| crystal | space group | functional | result |
|---|---|---|---|
| CsGa$_{2}$I$_{8}$Rb | R$\bar{3}$ | r2SCAN+rVV10 | NN Ga–I separation 2.55 angstrom; NN Rb–I separation 3.65 angstrom; NN Cs–I separation 4.00 angstrom |
| InNb$_{12}$Sn$_{3}$ | Pmmm | DFT (r2SCAN) | nearest-neighbour Nb–Nb distance 2.64 angstrom; NN Nb–Sn separation 2.96 angstrom; NN Nb–In separation 2.97 angstrom |
| Ag6Zn2Ga | C2/c | DFT (r2SCAN) | NN Ag–Zn separation 2.69 angstrom; NN Ag–Ga separation 2.71 angstrom |
| C$_{10}$H$_{8}$N$_{4}$O$_{2}$ | P$\bar{1}$ | r2SCAN+rVV10 | NN C–H separation 1.08 angstrom; NN O–N separation 1.25 angstrom; NN C–N separation 1.32 angstrom |
| GaPZr$_{2}$ | P2$_{1}$/m | DFT (r2SCAN) | NN Ga–P separation 2.53 angstrom; NN Zr–P separation 2.68 angstrom |
| FO$_{3}$PRb$_{2}$ | Pnma | DFT (r2SCAN) | NN P–O separation 1.51 angstrom; NN P–F separation 1.65 angstrom; NN Rb–O separation 2.83 angstrom; NN Rb–F separation 2.87 angstrom |
| In$_{4}$La$_{3}$Li$_{2}$ | C2/m | DFT (r2SCAN) | NN Li–In separation 2.89 angstrom; NN La–In separation 3.36 angstrom |
| PbHClF2 | P21/m | DFT (r2SCAN) | NN H–F separation 1.00 angstrom; NN Pb–F separation 2.60 angstrom; NN Pb–Cl separation 2.90 angstrom |
| C$_{12}$H$_{12}$Ag$_{2}$CoN$_{8}$ | P$\bar{4}$2$_{1}$c | r2SCAN+rVV10 | NN C–H separation 1.08 angstrom; NN C–N separation 1.34 angstrom; NN Co–N separation 1.96 angstrom; NN Ag–N separation 2.07 angstrom |
| La2Ag3ZnGa4 | P-4m2 | DFT (r2SCAN) | NN Ag–Ga separation 2.55 angstrom; NN Zn–Ga separation 2.61 angstrom; NN La–Ga separation 3.36 angstrom |
| Au$_{2}$IrSc$_{4}$Zn | R$\bar{3}$m | DFT (r2SCAN) | NN Sc–Ir separation 2.75 angstrom; NN Sc–Au separation 2.80 angstrom; NN Sc–Zn separation 2.93 angstrom |
| BrOPaS | R3m | r2SCAN+rVV10 | NN Pa–O separation 2.22 angstrom; NN Pa–S separation 2.75 angstrom; NN O–Br separation 2.98 angstrom |